First-principles data

With r²SCAN shifted to the HSE06 gap, we obtain for SrCa2ZnF8 (space group P2/m) a direct-transition absorption onset at α = 1 × 10⁴ cm⁻¹ of 8.37 eV, a calculated blueshift of the absorption onset from the bandgap of 0.62 eV, a direct-transition absorption onset at α = 10 × 10⁴ cm⁻¹ of 8.83 eV, a linear absorption coefficient (direct transitions, 589 nm) of 0.00 per μm and a theoretical maximum power conversion efficiency of a 0.5 μm thick solar cell from direct absorption of 0.0 %.
With DFT-r2SCAN, we obtain for HfMn6GaGe5 (space group P6mm) a single-crystal elastic constant C11 of 282 GPa, a single-crystal elastic constant C12 of 69.0 GPa, a single-crystal elastic constant C13 of 71.7 GPa, a single-crystal elastic constant C33 of 306 GPa and a single-crystal elastic constant C44 of 82.3 GPa.